Computed values

When Hf on Al's site next to Zn on Al's site in alpha-Al2O3 (R-3c) (charge -1, spin 1/2, about C1 symmetry, nucleus: Al with 6 O at 1.78 to 2.01 Å, 3.63 Å from the atom with the most spin) is calculated with DD-PBE0 on HSE06 geometries (remark: the isotropic part lacks core polarization), the ²⁷Al isotropic hyperfine coupling constant is 30.3 MHz and the b(²⁷Al) = (A∥ − A_iso)/2 is 1.31 MHz.